crystal; symmetry; case; method; remark; result
hexagonal Sc10Ge3Te3; P-62m, No. 189; neutral Ge-on-Te antisite, 32-atom cell, from the pure elements; AM05; doubtful: it includes the strain energy of another functional's geometry; formation energy 0.14 eV
BeZn4Te5; R3m; -; r2SCAN0; -; "calculated max. energy gap near EF 3.507 eV; calculated energy of the lowest unoccupied state relative to the highest occupied state 3.507 eV"
trigonal Ag3CuAl2; P3m1, No. 156; Al-site Ga (site 2 of 2), 1 in 8; OFR2; doubtful: it includes the strain energy of another functional's geometry; substitutional energy 0.15 eV
monoclinic HfZr3Ta2N6; Cm, No. 8; neutral Zr-on-Ta antisite (site 2 of 2), 36-atom cell; DFT-PBEsol; -; DOS within ~0.4 eV of EF 0.322 states/eV per atom